Computed values

When W₂AgCuAl₈ intermetallic [P312] is calculated with r2SCAN, the mean density of states in a window of roughly ±0.4 eV centred on EF is 0.476 states/eV per atom.
We ran r2SCAN on TaPt [Cmcm] and found that its mean atomic volume is 16.6 Å³ per atom.
We ran vdW-DF2 on a (100)-oriented surface of strontium silver gallium silicide (SrAg₂GaSi) [I4mm] (film thickness 4.4 Å) and found that its work function is 3.36 eV.
When a (112̄0)-oriented surface of Pd₅AgSn₃ intermetallic [P6₃/mcm] (film thickness 7.9 Å) is calculated with r2SCAN, the work function is 4.53 eV.